crystal & symmetry & case & method & remark & result & measured \\
\hline
AlPN$_2$ & - & substitutional Ge impurity at the Al site in a sheet, 12.5% Ge & DFT (PBE) & doubtful & work function φ 4.02 eV & - \\
NbSSe & - & 2D sheet & DFT (PBEsol) & doubtful & work function φ 5.88 eV & - \\
PbSiC$_2$ & P3m1 & - & DFT (PBEsol) & - & cell parameter a 3.392 Å; lattice parameter c 16.91 Å & - \\
LuAl$_3$O$_6$ & R$\bar{3}$ & - & HSE06@PBE & - & calculated electronic band gap 6.56 eV & - \\
PtPd$_3$Ge$_2$Si$_2$ & Pm & substitutional Sn impurity at the Ge site (site 1 of 2), 25% Sn & DFT (PBEsol) & - & DOS within ~0.4 eV of E$_F$ 0.269 states/eV per atom & - \\
stumpflite (PtSb) & - & - & AM05 & - & calculated electronic band gap 0.00 eV & band gap 0 eV (B8_1, a metal, no gap) \\
MgCd$_2$In$_2$SiO$_8$ & Cm & - & DFT-LDA & doubtful: it includes the strain energy of another functional's geometry & excess enthalpy over a mechanical mixture of Cm Cd$_3$In$_2$SiO$_8$ and Cm Mg$_3$In$_2$SiO$_8$ 4.467 meV/atom & - \\
tetrapalladium sulfide & P$\bar{4}$2$_1$c & (100) facet, 5.1 Å film & DFT-LDA & - & DOS within ~0.2 eV of E$_F$ 1.020 states/eV per atom & - \\
ordered NbAs$_{0.25}$P$_{0.75}$ & Cm & - & LAK & doubtful: it includes the strain energy of another functional's geometry & E$_f$ -0.95 eV per atom & - \\
VNiSi & F$\bar{4}$3m & - & DFT (PBE) & - & net magnetic moment μ 0.31 μB per atom & - \\
Au$_3$Sb$_4$Sn$_2$ & P$\bar{3}$m1 & - & DFT (PBEsol) & - & cell parameter a 4.719 Å; lattice parameter c 11.88 Å & - \\
Ga$_4$Al$_2$SbAs$_5$ & Cm & - & DFT (PBEsol) & - & excess enthalpy over a mechanical mixture of Cm Ga$_2$AlSb$_3$ and Cm Ga$_2$AlAs$_3$ 15.07 meV/atom & - \\
Ti3MoCN & Imm2 & (010) surface, 8.4 Å film & PBE+rVV10L & doubtful: it includes the strain energy of another functional's geometry & surface energy per unit area 2.24 J/m2 & - \\
GaAl3O6 & R3 & Sn substituting for Al (site 2 of 3), 8.33% Sn & PBE+D3(BJ) & doubtful & total spin moment m$_s$ of the cell 0.926 μB & - \\
barium disilicide & P6/mmm & substitutional Ge impurity at the Si site, 1 in 24 & DFT (PBEsol) & doubtful: the cells may differ in a second way, such as a distortion that only some of them made, so their differences needn't come from the stated change & cell parameter a 4.109 Å; lattice parameter c 5.026 Å; volume change per atom 0.705 % & - \\
LiSr4Mg & I422 & neutral Mg vacancy, 24-atom cell, from the pure elements & DFT (PBE) & doubtful: it includes the strain energy of another functional's geometry & defect formation energy 0.78 eV & - \\
galena (PbS) & Fm-3m & (001) surface, 14.9 Å film & DFT-LDA & - & calculated electronic band gap 0.74 eV & bulk PbS (galena, Fm-3m): band gap 0.4 eV \\
Ga$_2$AlP$_3$ & - & (010) slab, about 12 Å thick ({110} on the underlying cubic axes) & r2SCAN meta-GGA & - & valence band maximum below the vacuum level 5.82 eV & - \\
CoPdAs & Pnma & - & DFT (PBEsol) & - & DOS within ~0.4 eV of E$_F$ 0.492 states/eV per atom & - \\
Pt2Si & I4/mmm & (100) surface, 7.9 Å film & PET-OMat-S (machine-learned potential) & - & surface energy per unit area 1.45 J/m2 & - \\
CaZn$_2$Cu$_3$ & Cmmm & - & PET-MAD-S 1.6 (machine-learned potential) & - & E$_f$ -0.22 eV per atom & - \\
Ba$_2$SnPbZr$_4$O$_{12}$ & Amm2 & - & SCAN & doubtful: it includes the strain energy of another functional's geometry & excess enthalpy over a mechanical mixture of Pmm2 BaPbZr$_2$O$_6$ and Pmm2 BaSnZr$_2$O$_6$ -2.972 meV/atom & - \\
Tl2InGaSe4 & I-42m & - & HSE06@PBE & - & calculated electronic band gap 1.09 eV & - \\
Hf$_4$Zr$_3$Sn & Pmm2 & neutral Zr vacancy (site 3 of 3), 32-atom cell & DFT (PBEsol) & - & average outward movement of the atoms coordinating the defect site -0.040 Å; maximum host-atom displacement 0.140 Å & - \\
D019 Ti3Sn & P63/mmc & (0001) surface, 9.4 Å film & SevenNet-l3i5 (machine-learned potential) & - & surface energy per unit area 1.10 J/m2 & - \\
lanthanum yttrium oxide & P3m1 & - & MS2 & - & calculated electronic band gap 4.31 eV & - \\
Ta$_5$NbN$_6$ & Pm & neutral Nb antisite on the Ta site (site 5 of 5), 24-atom cell & r2SCAN meta-GGA & - & average outward movement of the atoms coordinating the defect site 0.014 Å; maximum host-atom displacement 0.018 Å & - \\
gallium(II) sulfide & R$\bar{3}$m & 2D sheet, 1 layer & PBE+D4 & - & hole eff. mass (directional harmonic avg.) 3.679 m0 & - \\
Sc$_3$InAlN$_5$ & I4mm & (110) facet, 4.5 Å film & PET-OMat-S (machine-learned potential) & - & surface energy per unit area 0.93 J/m2 & - \\
SnPS3 & - & Pb substituting for Sn in a sheet, 1 in 6 & HSE06@PBE & - & calculated largest energy gap near the Fermi level 2.377 eV; calculated highest occupied to lowest unoccupied eigenvalue gap 2.377 eV & - \\
Ga$_2$InN$_3$ & P3m1 & - & DFT (PBEsol) & - & cell parameter a 3.290 Å; lattice parameter c 8.129 Å & - \\
molybdenum monocarbide & - & (11$\bar{2}$0) slab, about 7 Å thick, with Ge for the outermost C & DFT-LDA & - & DOS within ~0.2 eV of E$_F$ 0.634 states/eV per atom & - \\